Simulation summary

AgNi3Au3In3 (P3m1) by TASK → D(E) averaged from about 0.2 eV below to about 0.2 eV above EF 0.422 states/eV per atom
C2H8ClNOPb (P-1, #2) by r2SCAN+D3(BJ) (remark: doubtful) → hole effective mass (harmonic mean over directions) 6.299 m₀